Calculated properties

| Crystal | Case | Method | Remark | Cation layer 7 effective coordination number (layers numbered from the +P face) | Cation layer 8 effective coordination number (layers numbered from the +P face) |
|---|---|---|---|---|---|
| a free-standing (101) film of 8 cation layers cut from polar orthorhombic (Pca21) HfO2 | polar axis c, with 4 H2O taken up on each face and 1 × (H⁺ taken off on the positive face and H⁺ added on the negative face) per 36 Å² cell | r²SCAN+rVV10 | not checked against measurements | 6.9 | 6.6 |
| Pca2_1 Hf0.5Zr0.5O2 (011) slab in vacuum (8 cation layers) | c-axis polarization, alternating hafnium and zirconium planes, NH3 uptake of 1 per 37 Å² per side | r²SCAN+rVV10 | not checked against measurements; it may have no barrier to the lower form; only metastable | 6.3 | 5.8 |
| Pca2_1 ZrO2 (011) slab in vacuum (8 cation layers) | polar axis: c, adsorbed HF: 3 per face, cell area: 38 Å² | r²SCAN+rVV10 | not checked against measurements | 6.6 | 6.4 |